Task: estimate the LAK ΔSCF on r2SCAN geometries result for an In atom (neighbours O at 2.07, 2.14, 2.14, 2.18 and 2.22 Å; nearest metal Zn at 3.04 Å) in amorphous InGaZnO_x (In/Ga/Zn molar ratio 1/3/6) (quenched sample no. 3, free of defects) (remark: not checked against measurements; a learned potential made the glass).
Answer: In 3d core-level binding energy shift relative to the In average in the defect-free film 0.17 eV

Q: What does LAK ΔSCF on r2SCAN geometries give for an In atom (with a share of the trapped electrons; neighbours O at 2.16, 2.24, 2.26 and 2.28 Å; nearest metal In at 2.76 Å; 5.26 Å from the defect) at interstitial H (charge -1; as a hydroxyl; nearest metals Zn at 2.5 Å, In at 2.6 Å, In at 2.6 Å, In at 3.0 Å and In at 3.3 Å) in amorphous InGaZnO_x (In/Ga/Zn molar ratio 10/1/1) (remark: not checked against measurements; a learned potential made the glass; it may ionize in a larger cell; metals trap two of the electrons, and in HSE06 such forms are almost never as stable as charge +1; without the cell's charged background, about 0.2 eV higher per unit of positive charge)?
A: The In 3d core-level binding energy shift relative to the In average in the defect-free film is -0.33 eV.

Q: What does HSE06 ΔSCF on r2SCAN geometries give for an In atom (with a share of the trapped electrons; neighbours O at 2.11, 2.18, 2.21 and 2.38 Å; nearest metal Ga at 2.76 Å; 3.03 Å from the defect) at interstitial H (charge -1; as a hydroxyl; nearest metals Zn at 2.7 Å, Ga at 2.7 Å, Zn at 2.7 Å, In at 2.8 Å and In at 3.0 Å) in amorphous InGaZnO_x (In/Ga/Zn molar ratio 4/2/3) (remark: not checked against measurements; a learned potential made the glass; metals trap two of the electrons, and in HSE06 such forms are almost never as stable as charge +1; includes a lasting rearrangement of the glass; without the cell's charged background, about 0.2 eV higher per unit of positive charge)?
A: The In 3d core-level binding energy shift relative to the In average in the defect-free film is -0.15 eV.

Task: estimate the r2SCAN ΔSCF result for an In atom (with a share of the trapped electrons; neighbours O at 2.16, 2.22, 2.23 and 2.34 Å; nearest metal Zn at 2.61 Å; 1.88 Å from the defect) at an O vacancy holding one H (charge -1; as H on metal; the missing O was bonded to 2 In and 1 Ga; nearest metals Zn at 1.5 Å, In at 1.9 Å, Zn at 2.1 Å, Zn at 2.6 Å and Ga at 3.0 Å) in amorphous InGaZnO4 quenched at 270 K/ps (remark: not checked against measurements; a learned potential made the glass; metals trap two of the electrons, and in HSE06 such forms are almost never as stable as charge +1; includes a lasting rearrangement of the glass; without the cell's charged background, about 0.2 eV higher per unit of positive charge).
Answer: In 3d core-level binding energy shift relative to the In average in the defect-free film -0.10 eV

Q: What does LAK ΔSCF on r2SCAN geometries give for an In atom (with a share of the trapped electrons; neighbours O at 2.07, 2.09 and 2.20 Å; nearest metal In at 2.71 Å; 3.1 Å from the defect) at an O vacancy holding one H (charge -1; as H on metal; the missing O was bonded to 3 In and 1 Ga; nearest metals In at 2.0 Å, Ga at 2.1 Å, In at 2.5 Å, In at 3.3 Å and In at 3.6 Å) in amorphous In-Ga oxide (In:Ga = 3:1) (remark: not checked against measurements; a learned potential made the glass; it may ionize in a larger cell; metals trap two of the electrons, and in HSE06 such forms are almost never as stable as charge +1; includes a lasting rearrangement of the glass; without the cell's charged background, about 0.2 eV higher per unit of positive charge)?
A: The In 3d core-level binding energy shift relative to the In average in the defect-free film is -0.77 eV.

Q: What does HSE06 ΔSCF on r2SCAN geometries give for an In atom (neighbours O at 2.05, 2.13, 2.17 and 2.20 Å; H at 1.82 Å; nearest metal In at 3.24 Å; 1.82 Å from the defect) at interstitial H (charge -1; as H on metal; nearest metals In at 1.8 Å, In at 2.0 Å, In at 2.5 Å, In at 3.3 Å and In at 3.7 Å) in In2O3 in the amorphous state (remark: not checked against measurements; a learned potential made the glass; usually not the lowest form at this charge; without the cell's charged background, about 0.2 eV higher per unit of positive charge)?
A: The In 3d core-level binding energy shift relative to the In average in the defect-free film is -0.08 eV.

Task: estimate the r2SCAN ΔSCF result for an In atom (with a share of the trapped electrons; neighbours O at 2.12, 2.17, 2.33, 2.38 and 2.53 Å; nearest metal Zn at 2.70 Å; 2.52 Å from the defect) at interstitial H (charge -1; as a hydroxyl; nearest metals Ga at 2.3 Å, Ga at 2.4 Å, Ga at 2.5 Å, In at 2.5 Å and In at 2.8 Å) in amorphous In-Ga-Zn oxide (In:Ga:Zn = 2:3:1) (remark: not checked against measurements; a learned potential made the glass; it may ionize in a larger cell; metals trap two of the electrons, and in HSE06 such forms are almost never as stable as charge +1; without the cell's charged background, about 0.2 eV higher per unit of positive charge).
Answer: In 3d core-level binding energy shift relative to the In average in the defect-free film -1.16 eV

Task: estimate the LAK ΔSCF on r2SCAN geometries result for an In atom (with a share of the trapped electrons; neighbours O at 2.12, 2.20, 2.35, 2.39 and 2.44 Å; nearest metal In at 2.74 Å; 2.7 Å from the defect) at interstitial H (charge -1; as a hydroxyl; nearest metals Ga at 2.4 Å, In at 2.7 Å, In at 2.8 Å, Zn at 3.0 Å and In at 3.0 Å) in amorphous InGaZnO_x (In/Ga/Zn molar ratio 1/1/2) (remark: not checked against measurements; a learned potential made the glass; it may ionize in a larger cell; metals trap two of the electrons, and in HSE06 such forms are almost never as stable as charge +1; includes a lasting rearrangement of the glass; without the cell's charged background, about 0.2 eV higher per unit of positive charge).
Answer: In 3d core-level binding energy shift relative to the In average in the defect-free film -0.19 eV

Q: What does HSE06 ΔSCF on r2SCAN geometries give for an In atom (neighbours O at 2.06, 2.10, 2.20 and 2.28 Å; H at 1.80 Å; nearest metal Zn at 2.97 Å; 1.8 Å from the defect) at an O vacancy holding one H (charge +1; as H on metal; the missing O was bonded to 2 In and 2 Zn; nearest metals Zn at 2.0 Å, In at 2.3 Å, Zn at 2.4 Å, In at 2.5 Å and Zn at 2.9 Å) in amorphous InGaZnO_x (In/Ga/Zn molar ratio 5/1/6) (remark: not checked against measurements; a learned potential made the glass; without the cell's charged background, about 0.2 eV higher per unit of positive charge)?
A: The In 3d core-level binding energy shift relative to the In average in the defect-free film is 0.11 eV.

Q: What does r2SCAN ΔSCF give for an In atom (with a share of the trapped electrons; neighbours O at 2.12, 2.16, 2.18 and 2.57 Å; nearest metal Zn at 2.93 Å; 1.77 Å from the defect) at an O vacancy (charge 0; the missing O was bonded to 2 In and 2 Zn; nearest metals In at 1.8 Å, Zn at 2.0 Å, Zn at 2.1 Å, In at 2.4 Å and Zn at 3.2 Å) in amorphous InGaZnO_x (In/Ga/Zn molar ratio 3/1/1) (remark: not checked against measurements; a learned potential made the glass)?
A: The In 3d core-level binding energy shift relative to the In average in the defect-free film is -0.53 eV.

Q: What does LAK ΔSCF on r2SCAN geometries give for the nearest metal to an H on metal at interstitial H (charge -1) in amorphous InGaZnO_x (In/Ga/Zn molar ratio 1/3/2) (remark: not checked against measurements; a learned potential made the glass; without the cell's charged background, about 0.2 eV higher per unit of positive charge; some sites include a lasting rearrangement of the glass; most sites probably have a lower form)?
A: The lowest In 3d binding energy shift among 4 In sites with respect to the In average in the defect-free film is -0.57 eV and the XPS binding-energy shift of In 3d from the indium average in the defect-free film (highest value among 4 sites where the probed atom is In) is 0.21 eV.

Task: estimate the LAK ΔSCF on r2SCAN geometries result for an In atom (with a share of the trapped electrons; neighbours O at 2.09, 2.19 and 2.22 Å; nearest metal Zn at 2.75 Å; 2.31 Å from the defect) at interstitial H (charge -1; as a hydroxyl; nearest metals In at 2.3 Å, Zn at 2.4 Å, Zn at 2.5 Å, Zn at 2.5 Å and Zn at 2.6 Å) in amorphous In-Zn-O with In:Zn = 1:5 (remark: not checked against measurements; a learned potential made the glass; metals trap two of the electrons, and in HSE06 such forms are almost never as stable as charge +1; without the cell's charged background, about 0.2 eV higher per unit of positive charge).
Answer: In 3d core-level binding energy shift relative to the In average in the defect-free film -0.26 eV